{"compound": "one added water molecule (whole or as two hydroxyls) in amorphous In-Ga oxide (In:Ga = 1:1)", "system": "at a site beside a void where it rests at charge 0 as two hydroxyls, with O bonded to In at 2.13 Å, In at 2.21 Å, and O bonded to In at 2.13 Å, In at 2.14 Å", "method": "DD-PBE0", "remark": "a learned potential made the glass; not checked against measurements, and a related check on crystals missed; one site in one model", "E_2OH − E_molecule [eV]": -0.57}
{"compound": "Ni on the Si site at the Σ11 (113)[1-10] symmetric tilt grain boundary in fluorite NiSi2", "system": "substituting on the most open Si site, one antisite atom per 0.72 nm²", "method": "r2SCAN", "remark": "not checked against measurements", "energy change on moving the solute from a substitutional site in bulk NiSi2 to the segregation site [eV]": 0.38}
{"compound": "gaseous ZnHI", "system": "name: hydridoiodozinc", "method": "CCSD(T)//ωB97X-D3(BJ)", "remark": "not checked against measurements; probably a little low, as the bonds to iodine come out too short", "E(neutral) − E(anion) at the anion's equilibrium geometry [eV]": 1.47}
{"compound": "OH-terminated α-Al2O3(0001) with a bridging-OH coverage of 15.3 per nm²", "system": "reaction O-H* + MoF6 → O-MoF5* + HF (first ligand exchange), 1.37 nm² simulation cell", "method": "transition-state theory on RPBE//r2SCAN+rVV10", "remark": "r2SCAN+rVV10 missed its lab check on barriers", "base-10 logarithm of the per-site rate (s⁻¹, per free site) of barrier crossing from the gas at 1 Torr and 400 °C": -5.5}
{"compound": "(01-11)-oriented Ni2Al3 surface", "space_group": "P-3m1", "system": "outer planes as cut: Ni/Al/Ni/Al at depths of 0.0/0.5/1.1/1.4 Å, axes: 4.0 × 4.0 × 4.9 Å", "method": "RPBE//rev-vdW-DF2", "remark": "not checked against measurements", "E_surf (at mid-range chemical potentials) [J m-2]": 2.37}
{"compound": "the (21-33) twin boundary in WC-type TaN", "method": "RPBE", "remark": "not checked against measurements; a lower structure may exist; the cut leaves faces that lie above the crystal's plain ones", "interfacial work of separation [J m-2]": 3.20}
{"compound": "a Si dangling bond (backed by three O) near the interface of SiO2 on Si(001) (model 2)", "system": "2.6 Å into the amorphous SiO2 from interface 1, total charge 0, reaction: Si-H + H′2 → Si-H′ + HH′", "method": "HSE06", "remark": "one path at one site in one model; this method missed its lab check", "forward energy barrier [eV]": 2.79, "activation energy of the reverse reaction [eV]": 2.74, "reaction energy [eV]": 0.06}
{"compound": "O-vacancy defect in a-In-Ga-Zn-O of metal composition In:Ga:Zn = 1:1:2 (atomic)", "system": "E_F at CBM, ½O2 as reference state, 162-atom structure no. 3", "method": "r2SCAN", "remark": "a learned potential made the glass; not checked against measurements", "formation energy at the most stable site in charge state +2 [eV]": 1.87, "formation energy at the most stable site in charge state 0 [eV]": 2.61}
{"compound": "α-cristobalite SiO2(101) surface with 4.9 F atoms per nm²", "system": "recoil ejection of SiF from the surface, 24.24 eV of recoil energy imparted along the outward normal to the entire SiF moiety, attached via 3 Si–O bonds with its Si lying 1.45 Å beneath the topmost atom, 1.63 nm² simulation cell, 0 K, single run", "method": "r2SCAN molecular dynamics", "kinetic energy of SiF along the surface normal at t = 61 fs [eV]": 3.47, "kinetic energy of SiF along the surface normal at t = 74.42 fs [eV]": 2.95, "kinetic energy of SiF along the surface normal at t = 89.19 fs [eV]": 2.65}
{"compound": "monoclinic HfO2", "space_group": "P21/c", "system": "Fe on Hf's site, net spin 6 μB at charge +2 and 5 μB at charge +1", "method": "r2SCAN", "remark": "the same atoms are lower as another defect; the spin is unsure; one charge would lose its carrier to a band; the host itself traps this carrier about as well; this method missed its lab check", "trap level E_t − E_v (2+/+) [eV]": -0.26, "trap depth E_c − E_t (2+/+) [eV]": 4.84}
{"compound": "bare tungsten(110)", "system": "reaction Mo(cht)(CO)3 → Mo(cht)(CO)3* (between the inhibitors; Mo(cht)(CO)3 = tricarbonyl(cycloheptatriene)molybdenum) at a full inhibitor layer of bis(dimethylamino)dimethylsilane (bound by SiMe2(NMe2)2 → SiC4H12N* + C2H6N*; 1.3 per nm²), 1.48 nm² periodic slab model", "method": "r2SCAN+rVV10", "remark": "not checked against measurements; the inhibitors move aside, over an unknown barrier", "reaction energy to the adsorbed products, relative to the separated reactants [eV]": -3.06}
{"compound": "rock-salt MgO with 3 Be for Mg in 16 formula units", "system": "one quasi-random cell, stress-free, space group P1, pseudocubic axes a ≤ b ≤ c", "method": "LDA", "remark": "not checked against measurements; includes local shifts around the defects", "mean Mg polar displacement along the a axis [angstrom]": 0.018, "b component of the average Mg polar displacement [angstrom]": 0.014, "polar displacement parallel to c averaged over magnesium sites [angstrom]": 0.042, "formal-charge ionic polarization [μC/cm2]": 22.1}